Simulation summary

formula; case; theory; remark; result
(101) surface of α-cristobalite SiO₂ with 4.9 Q³ silanols/nm²; "band of the torsion of OH bonded to Si (mixed with the bend of MoH bonded to two N and O; the 2nd highest in wavenumber of 3 such; one mode per cell) at the reacting site after the step O-Mo(NMe2)3* → O-MoH(NMe2)2* + MeN=CH2 (earlier: Mo(NMe2)4 binds at O-H and loses NMe2 as HNMe2), cell area 1.6 nm²"; r²SCAN+rVV10; "such values missed their lab check in r2SCAN+rVV10; the product may have lower forms"; "harmonic frequency ω 550 1/cm; vibrational wavenumber in the harmonic approximation with hydrogen exchanged for deuterium 399 1/cm"
amorphous In-Ga-Zn oxide (In:Ga:Zn = 3:2:1); "O atom (bonded to 1 In and 2 Ga; 2.78 Å from the defect) at interstitial H (charge -1; as H on metal; nearest metals Ga at 1.5 Å, In at 2.3 Å, Ga at 3.4 Å, Ga at 3.7 Å and Zn at 3.8 Å)"; DFT (r2SCAN); "such values missed their lab check; a learned potential made the glass; usually not the lowest form at this charge; includes a lasting rearrangement of the glass"; "C_Q(¹⁷O) 4.20 MHz; η (EFG) 0.60"